Simulation summary

| crystal | symmetry | case | method | remark | result |
|---|---|---|---|---|---|
| ordered Hf0.5Ti0.5WO4 | P2/m | -2.4% biaxial strain in the (001) plane | PET-OMat-S (machine-learned potential) | doubtful: it relaxed to a cell whose proportions differ from the given one's by over 8% | energy relative to the unstrained cell 11.50 meV/atom; mean in-plane stress, positive in tension -6.229 GPa |
| ordered Cd0.5Hg0.5S0.5Te0.5 | Pmm2 | +1% biaxial strain in the (001) plane | r²SCAN | - | energy relative to the unstrained cell 0.675 meV/atom; mean in-plane stress, positive in tension 0.405 GPa |
| La3Tl | Pm-3m | -2.4% biaxial strain in the (001) plane | CHGNet 0.3.0 (machine-learned potential) | - | energy relative to the unstrained cell 1.385 meV/atom; mean in-plane stress, positive in tension -0.349 GPa |
| B11 ZrAg | - | -1% biaxial strain in the (100) plane | PET-OMAD-S (machine-learned potential) | - | energy relative to the unstrained cell 1.021 meV/atom; mean in-plane stress, positive in tension -0.907 GPa |
| NbCo2 | Fd-3m | -1% biaxial strain in the (111) plane | PET-OMat-S (machine-learned potential) | - | energy relative to the unstrained cell 3.379 meV/atom; mean in-plane stress, positive in tension -4.400 GPa |
| ordered Ga0.4Al0.6As0.8Sb0.2 | R3m | +1.2% biaxial strain in the (10-10) plane | PET-OMat-S (machine-learned potential) | - | energy relative to the unstrained cell 2.769 meV/atom; mean in-plane stress, positive in tension 1.443 GPa |
| orthorhombic perovskite KNbO3 | - | -1% uniaxial strain along [100] | DFT-LDA | - | energy relative to the unstrained cell 1.525 meV/atom; uniaxial stress, positive in tension -3.881 GPa |
| ordered Y3Sc0.5Ga0.5N4 | P2/m | -2.4% biaxial strain in the (001) plane | GGA-PBEsol | - | energy relative to the unstrained cell 19.56 meV/atom; mean in-plane stress, positive in tension -10.06 GPa |
| ordered InAl0.5Ga0.5O3 | R3 | +0.8% biaxial strain in the (0001) plane | GGA-PBEsol | - | energy relative to the unstrained cell 1.737 meV/atom; mean in-plane stress, positive in tension 3.147 GPa |
| TiO2(B) | - | +3.6% uniaxial strain along [001] | CHGNet 0.3.0 (machine-learned potential) | - | energy relative to the unstrained cell 6.820 meV/atom; uniaxial stress, positive in tension 4.721 GPa |
| Te2 Zr1 | - | nanosheet, +1% uniaxial strain along a shortest lattice vector, other dimensions held | CHGNet 0.3.0 (machine-learned potential) | - | energy relative to the unstrained cell 0.151 meV/atom; uniaxial stress, positive in tension 0.115 N/m |
| S5 Se1 Sn6 | Amm2 | -3% biaxial strain in the (001) plane, other dimensions held | rev-vdW-DF2 | doubtful | energy relative to the unstrained cell 19.04 meV/atom |
| rock-salt BaS | Fm-3m | -2% uniaxial strain along [001] | GGA-PBEsol | - | energy relative to the unstrained cell 4.479 meV/atom; uniaxial stress, positive in tension -2.269 GPa |
| C1 Si6 Sn1 | P-42m | -1% biaxial strain in the (001) plane | GFN1-xTB (tight binding) | - | energy relative to the unstrained cell 1.632 meV/atom; mean in-plane stress, positive in tension -1.322 GPa |
| N3 Ta5 W1 | Cm | -3% biaxial strain in the (100) plane | PET-OMAD-S (machine-learned potential) | - | energy relative to the unstrained cell 35.66 meV/atom; mean in-plane stress, positive in tension -16.00 GPa |
| C1 O4 Si1 | P21 | -1.2% biaxial strain in the (001) plane | GGA-PBEsol | - | energy relative to the unstrained cell 1.654 meV/atom; mean in-plane stress, positive in tension -1.789 GPa |
| Ta3VO10 | Pm | +1.6% biaxial strain in the (001) plane | PET-OMat-S+D3(BJ) (machine-learned potential) | - | energy relative to the unstrained cell 5.366 meV/atom; mean in-plane stress, positive in tension 3.691 GPa |
| ordered Mg0.6Zn0.4O | R-3m | -1% uniaxial strain along [1-100] | rigid-ion Morse (force field) | - | energy relative to the unstrained cell 0.793 meV/atom; uniaxial stress, positive in tension -2.729 GPa |
| O5 Ta2 | Cmmm | +1.5% shear strain between [010] and [100] | DFT-LDA | - | energy relative to the unstrained cell 0.107 meV/atom; shear stress 0.166 GPa |
| Cl6 La1 Pr1 | P-6 | +2.4% biaxial strain in the (0001) plane, other dimensions held | PET-OMat-S (machine-learned potential) | - | energy relative to the unstrained cell 5.830 meV/atom; mean in-plane stress, positive in tension 1.287 GPa |
| As1 La1 Te3 | P21/m | +3% uniaxial strain along [100], other dimensions held | DFT-LDA | - | energy relative to the unstrained cell 9.124 meV/atom; uniaxial stress, positive in tension 3.121 GPa |
| Cd1 Ge1 Sb2 Se5 | P3m1 | -1% biaxial strain in the (0001) plane | rev-vdW-DF2 | - | energy relative to the unstrained cell 1.611 meV/atom; mean in-plane stress, positive in tension -0.949 GPa |
| ordered Sc0.5Al0.5N | P4/mmm | -1% biaxial strain in the (001) plane | GGA-PBE | - | energy relative to the unstrained cell 2.875 meV/atom; mean in-plane stress, positive in tension -4.473 GPa |
| Cu2NiSn | Amm2 | -2% biaxial strain in the (001) plane | SevenNet-0 (machine-learned potential) | - | energy relative to the unstrained cell 4.818 meV/atom; mean in-plane stress, positive in tension -2.674 GPa |